{"formula": "SbSc2Se", "sg": "P-6m2", "xc": "mBEEF", "density of states within about 0.2 eV of the Fermi level [states/eV per atom]": 0.437, "mean Fermi velocity [10⁵ m/s]": 4.406}
{"formula": "Br3Pu", "sg": "Cmcm", "case": "two-dimensional crystal, 2 layers", "xc": "rVV10", "remark": "doubtful", "density of states within about 0.2 eV of the Fermi level [states/eV per atom]": 1.373, "spin polarisation near the Fermi level [%]": 100}
{"formula": "Pd2Pt3Zn4(10-10) slab", "sg": "P-3m1", "case": "11.1 Å film", "xc": "DFT-HSE06", "density of states within about 0.2 eV of the Fermi level [states/eV per atom]": 0.287}
{"formula": "AlBaGa(11-20) slab", "sg": "P-6m2", "case": "8.9 Å film", "xc": "r2SCAN+D3(BJ)-ATM", "remark": "doubtful", "density of states within about 0.2 eV of the Fermi level [states/eV per atom]": 0.515}
{"formula": "Bi2Te3-type In2Te3", "sg": "R-3m", "case": "two-dimensional crystal, 3 layers", "xc": "DFT (LDA)", "remark": "doubtful", "density of states within about 0.2 eV of the Fermi level [states/eV per atom]": 0.425}
{"formula": "CrMn3Te8", "sg": "R-3m", "case": "two-dimensional crystal, 2 layers", "xc": "DFT (LDA)", "density of states within about 0.2 eV of the Fermi level [states/eV per atom]": 0.422, "spin polarisation near the Fermi level [%]": 31.87, "largest spin moment on one atom [μB]": 3.105}
{"formula": "Cu2Pt(001) slab", "sg": "I41/amd", "case": "11.1 Å film", "xc": "HSE12s", "density of states within about 0.2 eV of the Fermi level [states/eV per atom]": 0.270}
{"formula": "InZnZr2", "sg": "P4/mmm", "xc": "DFT (LDA)", "density of states within about 0.2 eV of the Fermi level [states/eV per atom]": 0.912, "mean Fermi velocity [10⁵ m/s]": 2.749}
{"formula": "PtSeTe", "sg": "P-3m1", "case": "two-dimensional crystal, 2 layers", "xc": "rev-vdW-DF2", "density of states within about 0.2 eV of the Fermi level [states/eV per atom]": 0.340}
{"formula": "HfSiTa", "sg": "P4/nmm", "xc": "DFT-HSE06", "density of states within about 0.2 eV of the Fermi level [states/eV per atom]": 0.302}
{"formula": "AuO", "sg": "C2/c", "xc": "mBEEF", "density of states within about 0.2 eV of the Fermi level [states/eV per atom]": 0.203}
{"formula": "Ag4Al7(001) slab", "sg": "C2/m", "case": "19.7 Å film", "xc": "DFT-PBEsol", "density of states within about 0.2 eV of the Fermi level [states/eV per atom]": 0.330}